crystal & space group & case & functional & remark & result \\
\hline
WSi₂ & I4/mmm, #139 & titanium diffusing interstitially & optB86b-vdW on r2SCAN geometries & not checked against measurements & activation energy for migration within the (001) plane 1.02 eV; upper bound on the migration barrier for three-dimensional diffusion 2.91 eV \\
TaC & Fm-3m & Ag migration by the vacancy mechanism, on C's site, paired with a vacancy of C & PBEsol on r2SCAN geometries & not checked against measurements; activation energies built on it missed their lab check & migration barrier in all three dimensions 3.27 eV; peak energy of the highest impurity–vacancy exchange step, measured from the most strongly bound impurity–vacancy pair 3.14 eV \\
o-HfO₂ & Pca2₁, #29 & iron diffusing interstitially, path: the lowest for long-range travel along one line, charge +3 & GGA-PBEsol & a change of spin could lower the barrier; not checked against measurements & activation energy for migration 3.00 eV \\
the Al adatom on Al-terminated CsCl-type OsAl(100) & - & ideal cut, lowest-energy termination & RPBE & the same calculation in r2SCAN missed its lab check on pure metals' adatoms; uses lower magnetic states in which it wasn't relaxed & hopping barrier 0.41 eV; E_f + Em, stoichiometric, 300 °C 1.68 eV \\
monoclinic ZrO2 & P21/c & C migration by the interstitial mechanism, path: the lowest for long-range travel within one plane, charge -2 & GGA-PBEsol & not checked against measurements & activation energy for migration 1.91 eV; migration volume ΔVm = ∂Em/∂P -3.1 Å3; strain derivative of the migration barrier for biaxial strain in the (001) plane (tensile positive) -138 meV/%; strain sensitivity of the diffusion (migration) barrier, ∂Em/∂ε, uniaxial stress along [100], tension positive -25 meV/% \\
the Mo vacancy on bcc Mo(321) & - & in a larger cell of 144 sites, ideal cut & GGA-PBEsol & the same calculation in r2SCAN missed its lab check on pure metals' adatoms & hopping barrier along [1̄11] 1.08 eV \\
RhSi & Pnma, #62 & native silicon interstitial & r2SCAN meta-GGA & this method missed its lab check on diffusion in compounds & migration barrier along b 0.46 eV; activation energy Q for diffusion ∥ b, defect formation energy plus migration barrier, stoichiometric compound at 300 °C 3.41 eV; migration barrier along c 0.46 eV; Q∥c (formation plus migration), stoichiometric crystal at 300 °C 3.41 eV \\
the Nb vacancy on Si-terminated C40 NbSi2(10-11) & - & ideal cut & GGA-PBEsol & the same calculation in r2SCAN missed its lab check on pure metals' adatoms; its lowest form is Si vacancy plus Nb vacancy plus Si adatom; a lower path may exist; may depend on the cell's size; may not be converged with the cell's size; uses lower magnetic states in which it wasn't relaxed; another, rearranged cut of this plane is lower; this ideal face wouldn't be stable in equilibrium & hopping barrier along [010] 4.10 eV; Q∥ (E_f + Em) for diffusion parallel to [010], stoichiometric crystal at 300 °C 4.31 eV; transition-state energy above the lowest-lying metastable state on the migration path along [010] 2.87 eV; saddle-point energy for hopping along [010], referenced to the unreconstructed defect 3.25 eV \\
AlRu & Pm3̄m, #221 & vacancy-assisted molybdenum migration, on Al's site, paired with a vacancy of Al & optB86b-vdW on r2SCAN geometries & not checked against measurements; activation energies built on it missed their lab check & migration barrier in all three dimensions 3.84 eV; peak energy of the highest impurity–vacancy exchange step, measured from the most strongly bound impurity–vacancy pair 3.84 eV \\
YAl₂ & Fd3̄m, #227 & Al–Y vacancy pair & GGA-PBEsol & the same calculation in r2SCAN missed its lab check on diffusion in compounds & activation energy for migration 0.82 eV; sum of defect formation energy and migration barrier, stoichiometric crystal at 300 °C 4.12 eV \\
Ti₂CN & I4₁/amd, #141 & migration of the W_Ti–v_Ti pair, an ordered alloy & HSE06 on r2SCAN geometries & not checked against measurements; a hybrid on so coarse a k-mesh is unreliable in a metal; activation energies built on it missed their lab check & activation energy for migration in the [100] direction 4.97 eV; peak energy of the highest impurity–vacancy exchange step, measured from the most strongly bound impurity–vacancy pair 4.97 eV \\
Ta₂C & P3̄m1, #164 & vacancy-assisted silicon migration, on Ta's site, paired with a vacancy of Ta & optB86b-vdW on r2SCAN geometries & not checked against measurements; activation energies built on it missed their lab check & activation energy for migration within the (001) plane 3.48 eV; upper bound on the migration barrier for three-dimensional diffusion 5.05 eV; peak energy of the highest impurity–vacancy exchange step, measured from the most strongly bound impurity–vacancy pair 3.48 eV \\
β-Ga₂O₃ & C2/m, #12 & manganese diffusing interstitially, path: the lowest for long-range travel along one line, charge +2 & GGA-PBEsol & not checked against measurements & activation energy for migration 0.59 eV \\
alpha-quartz SiO₂ & P3₂21, #154 & calcium diffusing interstitially, path: the lowest for long-range travel along one line, charge +2 & HSE06 hybrid DFT & not checked against measurements & activation energy for migration 0.16 eV; migration volume ΔVm = ∂Em/∂P 0.0 Å3; strain derivative of the migration barrier for biaxial strain in the (001) plane (tensile positive) -12 meV/%; (∂Em/∂ε)_min over orientations, uniaxial stress along [100], tension positive -38 meV/%; highest change in migration barrier per unit tensile strain over all orientations, uniaxial stress along [100] 11 meV/% \\
diffusion of the N self-interstitial along the (10-12) twin boundary in WC-type TaN & - & - & RPBE & not checked against measurements & migration barrier Em, [12̄10] direction 0.93 eV; migration barrier Em, [101̄1̄] direction 3.14 eV; minimum migration barrier over directions, relative to the bulk value -1.49 eV; migration barrier in the easiest direction minus the bulk's, plus the segregation energy -6.17 eV \\
single Rh adatom on the fcc Rh (110) surface & - & ideal cut & RPBE & the same calculation in r2SCAN missed its lab check & hopping barrier along [1̄10] 0.50 eV; Ea (E_f + Em) for diffusion along [1̄10] 0.98 eV; migration energy perpendicular to [1̄10] 0.77 eV; diffusion activation energy EA ⊥ [1̄10] (formation plus migration) 1.25 eV \\
TiSi₂ & Fddd, #70 & silicon vacancy hopping, self-diffusion, axes a < b < c & r2SCAN meta-GGA & not checked against measurements; activation energies built on it missed their lab check & activation energy for migration within the (001) plane 0.41 eV; upper bound on the migration barrier for three-dimensional diffusion 0.75 eV \\
diamond (C) & - & bromine diffusing interstitially, path: the lowest for long-range travel, charge -1 & r2SCAN meta-GGA & depends on the cell's size & activation energy for migration 5.94 eV \\
diffusion of the interstitial N along the Σ3 (112)[1-10] symmetric tilt grain boundary in CsCl-type NiAl & - & - & RPBE & not checked against measurements & migration barrier Em, [11̄0] direction 0.59 eV; migration barrier Em, [111̄] direction 1.10 eV; minimum migration barrier over directions, relative to the bulk value 0.18 eV; migration barrier in the easiest direction minus the bulk's, plus the segregation energy -0.43 eV \\
MoP & P6̄m2, #187 & cobalt diffusing interstitially & optB86b-vdW on r2SCAN geometries & not checked against measurements & activation energy for migration in the [001] direction 1.82 eV; upper bound on the migration barrier for three-dimensional diffusion 3.44 eV; E_sol of Co at the highest saddle point (μ_Co = E_bulk) 4.14 eV \\
the Ti adatom on Al-terminated D022 Al3Ti(110) & - & ideal cut, lowest-energy termination & RPBE & the same calculation in r2SCAN missed its lab check on pure metals' adatoms; its lowest form is Ti on Al's site plus Al adatom; a lower path may exist; uses lower magnetic states in which it wasn't relaxed & migration energy perpendicular to [1̄10] 1.27 eV; E_f + Em, diffusion ⊥ [1̄10], stoichiometric, 300 °C 2.64 eV; hopping barrier across [1̄10] measured from the deepest metastable state on the hop path 0.82 eV \\
Si vacancy on the Si-terminated (211) surface of CuAl₂-type Ta₂Si & - & top atoms shifted to the lowest form found in the cut's own cell & r2SCAN meta-GGA & this method missed its lab check on pure metals' adatoms; this form of the face wouldn't be stable in equilibrium & hopping barrier along [1̄11] 1.43 eV; Q∥ (E_f + Em) for diffusion parallel to [1̄11], stoichiometric crystal at 300 °C 1.76 eV; migration energy perpendicular to [1̄11] 2.66 eV; E_f + Em, diffusion ⊥ [1̄11], stoichiometric, 300 °C 2.99 eV \\
TiC & Fm3̄m, #225 & vacancy-assisted gold migration, on C's site, paired with a vacancy of C & RPBE on r2SCAN geometries & not checked against measurements; activation energies built on it missed their lab check & migration barrier in all three dimensions 2.87 eV; peak energy of the highest impurity–vacancy exchange step, measured from the most strongly bound impurity–vacancy pair 1.55 eV \\
diffusion of the Si self-interstitial in bulk MnP-type NiSi & - & - & r2SCAN meta-GGA & not checked against measurements; the defect's lowest form includes an antisite, and might come apart & diffusion barrier 1.15 eV \\